Simulation summary

When hexagonal ordered Ba0.5Sr0.5Rh3Zn2 [P6/mmm, No. 191] is calculated with PET-OMat-S (machine-learned potential), the K$_{0}$ is 108 GPa.
When rhombohedral Ca$_{4}$RhAu$_{3}$ [R-3m] is calculated with MACE-MPA-0 (machine-learned potential), the K$_{0}$ is 50 GPa.
When tetragonal Ti$_{5}$Pd [P4/mmm] is calculated with PET-OMat-S (machine-learned potential), the K$_{0}$ is 114 GPa.
We ran GGA-PBEsol on tetragonal Ba$_{3}$LaAg$_{4}$ [P4/mmm] and found that its K$_{0}$ is 32 GPa.
When hexagonal Nb$_{4}$AuAlC$_{2}$ [P-6m2] is calculated with PET-OMat-S (machine-learned potential), the K$_{0}$ is 170 GPa.
When orthorhombic ordered Ta$_{0.5}$Nb$_{0.5}$Pd$_{2}$ [Cmmm] is calculated with r²SCAN, the K$_{0}$ is 217 GPa.
When rhombohedral Na$_{3}$WO$_{3}$F$_{3}$ [R3] is calculated with GGA-PBEsol, the K$_{0}$ is 48 GPa.
We ran GGA-PBEsol on RuCu6Ni2 [Immm] and found that its K$_{0}$ is 192 GPa.
We ran MACE-MPA-0 (machine-learned potential) on chalcopyrite CuBS$_{2}$ and found that its K$_{0}$ is 107 GPa.
When tetragonal CaAg$_{4}$Zn$_{2}$ [I4/mmm] is calculated with PET-OMat-S (machine-learned potential), the K$_{0}$ is 70 GPa.
We ran SevenNet-l3i5 (machine-learned potential) on FeNiTi2O6 [R3] and found that its K$_{0}$ is 168 GPa.
We ran SevenNet-0 (machine-learned potential) on hexagonal Mg$_{4}$Pt$_{2}$InAl [P-6m2] and found that its K$_{0}$ is 95 GPa.